Calculated properties

Task: estimate the r2SCAN result for CuAlSi2As4 [No. 31].
Answer: formation energy from the elements -0.2 eV atom⁻¹

Task: estimate the r2SCAN result for iron germanide [No. 71].
Answer: formation energy from the elements 0.0 eV atom⁻¹

Q: What does r2SCAN give for the lithium magnesium carbide Li2MgC3 [No. 118]?
A: The formation energy from the elements is 0.0 eV atom⁻¹.

Q: What does r2SCAN give for the Li-Ni-Sn compound LiNi5Sn3 [No. 182]?
A: The formation energy from the elements is -0.2 eV atom⁻¹.

Q: What does r2SCAN+U give for the mercury titanium tantalum oxide Hg4Ti6Ta4O25 [No. 2]?
A: The formation energy from the elements is -2.7 eV atom⁻¹.

Q: What does r2SCAN give for the Sc-Al compound ScAl [No. 63]?
A: The formation energy from the elements is -0.4 eV atom⁻¹.

Q: What does r2SCAN give for potassium hexafluoroantimonate [No. 206]?
A: The formation energy from the elements is -2.8 eV atom⁻¹.

Q: What does r2SCAN give for Rb4Sr2Ta3NbO14 [No. 38]?
A: The formation energy from the elements is -3.0 eV atom⁻¹.